First-principles data

We ran r2SCAN ΔSCF on r2SCAN+rVV10 geometries on a surface Ta atom (bonded to H and 4 N, and to Si of the adsorbate; 0.6 Å below the adsorbate-free surface's top heavy atom) beside reacted SiH3(NiPr2) (split into C6H16NSi (on N and Ta) and H (on Ta)) on bare cubic TaN(100), distorted (coverage 0.65 per nm²) (remark: its lab check passed, but had no case like this; the thin slab distorts; the surface is metastable, as it has a lower form; the slab is probably too thin, so it may be 0.4 eV off; its calibration, in a metal, may not carry over; other products may be lower) and found that its Fermi-referenced Ta 4f7/2 XPS binding energy calibrated to a single measured peak is 23.25 eV.

We ran r2SCAN ΔSCF on r2SCAN+rVV10 geometries on a Ta atom (in Cl3H2NTa; bonded to N and 3 Cl, and to N of the surface) of the adsorbed product of the step N-TaCl4* + NH3 → N-TaCl3(NH2)* + HCl (earlier: TaCl5 binds at N-H and loses Cl as HCl) on β-Si3N4(0001) (6.0 NH2/nm², 6.0 NH/nm²) (at a coverage of 0.67/nm²) (remark: its lab check passed, but had no case like this; its calibration, in a metal, may not carry over; the product may have lower forms; less sure for a transition metal in a compound) and found that its Ta 4f7/2 BE (vs. E_vac of the adsorbate-free surface, one-point calibration to experiment) is 29.18 eV.